Formula	Theory	Remark	Single-path hopping rate in the most favorable direction at 25 °C [s⁻¹]	Single-path hopping rate in the most favorable direction at 100 °C [s⁻¹]	Single-path hopping rate in the most favorable direction at 250 °C [s⁻¹]	Single-path hopping rate in the most favorable direction at 400 °C [s⁻¹]
Ag₁ on bare wurtzite ZnO(10-10)	transition-state theory on r2SCAN+rVV10	this method missed its lab check on barriers; the program warned about an electronic state; only a scale, as the barrier is under 3 kT	1e+11	1.6e+11	2.7e+11	3.7e+11